Calculated properties

Within r²SCAN on r²SCAN+rVV10 geometries, a C atom (in C2H6Si; bonded to 3 H and Si; one of 2 alike) of reacted SiMe2Cl2 (split into C2H6Si (on Ru) and 2 × Cl (on Al and Ru)) on pristine RuAl (110) facet (adsorbed at an areal density of 1.00/nm²) (remark: other products may be lower) is found to have an initial-state Bader charge of C (no core hole) of -0.68 e, a C Bader charge (core-hole state, incl. hole charge) of -1.38 e and a change in adsorbate Bader electron population from the ground state to the core-hole state (overestimates electron transfer) of 0.68.
Within r²SCAN on r²SCAN+rVV10 geometries, a C atom (bonded to H, N and C, and to Si of the surface) of intact adsorbed pyrrole on bare (001) surface of C54-TiSi$_{2}$ (adsorbed at an areal density of 0.64/nm²) (remark: the thin slab distorts; the surface is metastable, as it has a lower form) is found to have an initial-state Bader charge of C (no core hole) of -0.28 e, a C Bader charge (core-hole state, incl. hole charge) of -0.93 e and a change in adsorbate Bader electron population from the ground state to the core-hole state (overestimates electron transfer) of 0.53.
C on As's site at the intrinsic stacking fault on (111) in GaAs in No. 216 (q = -1) was studied in r²SCAN (VASP), where its carbon Bader net charge at the nearest site to the fault plane equals -1.3 e, its minimum C–Ga separation for the site nearest the fault plane equals 2.051 angstrom, its off-site shift Δr(C) at the site closest to the fault equals 0.01 angstrom, its QTAIM charge of C at a site remote from the fault equals -1.3 e, its smallest carbon–gallium separation well away from the fault equals 2.050 angstrom and its off-center displacement of C far from the fault equals 0.00 angstrom.
A C atom (in C2H3O2; bonded to 2 O and C) of reacted acetic acid (split into C2H3O2 (on Al) and H (on O)) on clean α-Al$_{2}$O$_{3}$(0001) surface (adsorbed at an areal density of 0.73/nm²) was studied in r²SCAN on r²SCAN+rVV10 geometries (remark: other products may be lower; less sure, as electrons probably drifted into a level that the hole pulls down), where its C Bader charge (core-hole state, incl. hole charge) equals 0.48 e and its change in adsorbate Bader electron population from the ground state to the core-hole state (overestimates electron transfer) equals 0.24.
A C atom (in C5H13O2Si; bonded to 3 H and O; 2.1 Å above the adsorbate-free surface's top heavy atom) of the adsorbed product of the step N-H* + Si(nPr)(OMe)3 → N-Si(nPr)(OMe)2* + MeOH on Si$_{3}$N$_{4}$(0001) (β phase, NH$_{2}$: 6.0 nm⁻², NH: 6.0 nm⁻²) (adsorbed at an areal density of 0.67/nm²) was studied in r²SCAN on r²SCAN+rVV10 geometries (remark: the product may have lower forms), where its initial-state Bader charge of C (no core hole) equals 0.50 e, its C Bader charge (core-hole state, incl. hole charge) equals -0.59 e and its change in adsorbate Bader electron population from the ground state to the core-hole state (overestimates electron transfer) equals 0.08.
Al on Zr's site next to C on O's site in HfZrO4 in Pc (polar orthorhombic phase, Hf and Zr in alternate (001) planes, charge +3, on the O site with 2 Zr at 2.04 to 2.16 Å and 1 Hf at 2.13 Å, atom: C with 2 O at 1.29 to 1.31 Å and 1 Al at 1.96 Å, part of the defect) was studied in DFT (r2SCAN), where its ground-state partial charge on carbon from Bader analysis equals 1.04 e.
Within r²SCAN on r²SCAN+rVV10 geometries, a C atom (bonded to 2 H and 2 C; the higher in binding energy of 2 such) of gaseous butanethiol (BuSH) (free molecule) is found to have an initial-state Bader charge of C (no core hole) of 0.06 e and a C Bader charge (core-hole state, incl. hole charge) of -1.05 e.
Within r²SCAN on r²SCAN+rVV10 geometries, a C atom (bonded to O and 2 C) of gaseous acetone (free molecule) is found to have an initial-state Bader charge of C (no core hole) of 1.03 e and a C Bader charge (core-hole state, incl. hole charge) of -0.01 e.
Within r²SCAN on r²SCAN+rVV10 geometries, a C atom (in C4O4W; bonded to O and W, and to 2 Ru of the surface; one of 2 alike) of the adsorbed product of the step W(CO)5* → W(CO)4* + CO* (earlier: W(CO)6 dissociates at its bond to CO) on bare Ru(0001) (coverage 0.99 per nm²) (remark: the product may have lower forms) is found to have an initial-state Bader charge of C (no core hole) of 0.42 e, a C Bader charge (core-hole state, incl. hole charge) of -0.26 e, a change in adsorbate Bader electron population from the ground state to the core-hole state (overestimates electron transfer) of 1.08 and a spread of the C 1s initial-state shifts across like atoms (highest minus lowest) of 0.06 eV.
A C atom (bonded to 2 H, N and C) of gaseous ethylmethylamine (HNEtMe) (isolated molecule) was studied in r²SCAN on r²SCAN+rVV10 geometries, where its initial-state Bader charge of C (no core hole) equals 0.43 e and its C Bader charge (core-hole state, incl. hole charge) equals -0.73 e.
A C atom (bonded to 3 C and Ru; one of 2 alike) of intact adsorbed tricarbonyl(2,3-dimethylbutadiene)ruthenium on pristine Mo(110) (adsorbed at an areal density of 0.89/nm²) was studied in r²SCAN on r²SCAN+rVV10 geometries (remark: at best metastable, as a reacted form is lower), where its initial-state Bader charge of C (no core hole) equals -0.14 e.
A C atom (in C8H10O2Ru; bonded to 3 C and Ru; one of 2 alike) of the adsorbed product of the step Ru(dmbd)(CO)3 → Ru(dmbd)(CO)2* + CO* (dmbd = 2,3-dimethylbutadiene) on bare Al(111) (coverage 0.91 per nm²) was studied in r²SCAN on r²SCAN+rVV10 geometries (remark: the product may have lower forms), where its initial-state Bader charge of C (no core hole) equals -0.10 e, its C Bader charge (core-hole state, incl. hole charge) equals -1.21 e and its change in adsorbate Bader electron population from the ground state to the core-hole state (overestimates electron transfer) equals 0.80.
Within r²SCAN on r²SCAN+rVV10 geometries, a C atom (bonded to H and 2 C, and to Rh of the surface) of intact adsorbed acetylacetone (enol) on bare Rh(111) (coverage 1.01 per nm²) is found to have an initial-state Bader charge of C (no core hole) of -0.10 e, a C Bader charge (core-hole state, incl. hole charge) of -1.15 e and a change in adsorbate Bader electron population from the ground state to the core-hole state (overestimates electron transfer) of 0.83.
A C atom (bonded to 2 H, O and C; one of 4 alike) of intact adsorbed Si(OEt)4 on pristine Ir(111) (adsorbed at an areal density of 0.98/nm²) was studied in r²SCAN on r²SCAN+rVV10 geometries, where its initial-state Bader charge of C (no core hole) equals 0.44 e, its C Bader charge (core-hole state, incl. hole charge) equals -0.60 e, its change in adsorbate Bader electron population from the ground state to the core-hole state (overestimates electron transfer) equals 0.40 and its spread of the C 1s initial-state shifts across like atoms (highest minus lowest) equals 0.28 eV.
A C atom (in C8H23HfN4; bonded to 3 H and N; C-N 1.45 Å; one of 2 alike) of the adsorbed product of the step O-Hf(NEtMe)3* + Me2NNH2 → O-Hf(NEtMe)2(NHNMe2)* + HNEtMe (earlier: Hf(NEtMe)4 binds at O-H and loses NEtMe as HNEtMe) on α-cristobalite SiO$_{2}$(101) with 4.9 Q³ silanols/nm² (adsorbed at an areal density of 0.61/nm²) was studied in r²SCAN on r²SCAN+rVV10 geometries (remark: the product may have lower forms), where its initial-state Bader charge of C (no core hole) equals 0.46 e, its C Bader charge (core-hole state, incl. hole charge) equals -0.74 e, its change in adsorbate Bader electron population from the ground state to the core-hole state (overestimates electron transfer) equals 0.09 and its spread of the C 1s initial-state shifts across like atoms (highest minus lowest) equals 0.11 eV.
A C atom (in CO; bonded to O, and to Si and Ge of the surface) of reacted CO (inserted into a surface Ge-Si bond) on dimerized (100) surface of Si$_{0.5}$Ge$_{0.5}$ with (2×1) periodicity and one hydrogen atom adsorbed on each dimer atom (adsorbed at an areal density of 0.82/nm²) was studied in r²SCAN on r²SCAN+rVV10 geometries (remark: one random arrangement of the alloy; other products may be lower; less sure, as electrons probably drifted into a level that the hole pulls down), where its C Bader charge (core-hole state, incl. hole charge) equals -0.40 e and its change in adsorbate Bader electron population from the ground state to the core-hole state (overestimates electron transfer) equals 0.89.